[DFT-r2SCAN] MgZnSe₂ (No. 33), (110) facet, film thickness 10.7 Å: E_surf = 0.62 J/m²
[optB86b-vdW] HfTaS2Se2 (P3m1): average DOS within approximately ±0.4 eV of the Fermi level = 0.354 states/eV per atom
[HISS] Mg₃ZnO₄ (No. 129), (100) facet, film thickness 6.0 Å: CBM depth below vacuum = 2.43 eV
[DFT-HSE06] Sr₂PtPd₃Ga₄ (No. 115), neutral gallium-site vacancy (site 3 of 3), pure-element reservoirs, 30-atom supercell (remark: doubtful: it includes the strain energy of another functional's geometry): formation energy = 1.52 eV